yttrium-doped ZrO2 in the polar Pca2_1 phase, Y on 12.5% of cation sites with compensating V_O on 3.12% of O sites, ε = +2% (biaxial), (001) film, Zr28Y4O62 SQS supercell, uniform P reversal, spacer and polar layers trading places
functional: PBEsol
remark: the same calculation in r2SCAN+rVV10 missed its lab check; a more distorted form of the stress-free polar phase is lower; real films switch at far lower fields
intrinsic coercive field from the path's steepest slope (forward): 10.3 MV/cm
intrinsic coercive field from the path's steepest slope (backward): 5.0 MV/cm

Ba,W-codoped polar orthorhombic HfO2 (Pca2₁) with 3.12% Ba and 3.12% W on the cation sites, fully relaxed, one Hf30BaWO64 SQS, uniform switching through the tetragonal P4_2/nmc structure
functional: r2SCAN
remark: the same calculation in r2SCAN+rVV10 missed its lab check; the tetragonal structure is distorted; real films switch at far lower fields
intrinsic coercive field from the path's steepest slope (forward): 10.6 MV/cm
intrinsic coercive field from the path's steepest slope (backward): 10.8 MV/cm

Mg and Ge co-doped wurtzite GaN (4.17% and 4.17% of cation sites, respectively), unstressed, one Ga44Mg2Ge2N48 SQS, uniform polarity inversion across the flat-layer hexagonal state
functional: r2SCAN+rVV10
remark: this method missed its lab check; real films switch at far lower fields
intrinsic coercive field from the path's steepest slope (forward): 41.2 MV/cm
intrinsic coercive field from the path's steepest slope (backward): 41.4 MV/cm

Ca,Ta-codoped polar orthorhombic Hf0.5Zr0.5O2 (Pca2₁) with 3.12% Ca and 6.25% Ta on the cation sites, stress-free, one Zr15Hf14Ta2CaO64 SQS, homogeneous ferroelectric reversal, oxygen shifting across the cation planes via the Pbcm phase
functional: PBEsol
remark: the same calculation in r2SCAN+rVV10 missed its lab check; real films switch at far lower fields
intrinsic coercive field from the path's steepest slope (forward): 16.8 MV/cm
intrinsic coercive field from the path's steepest slope (backward): 17.2 MV/cm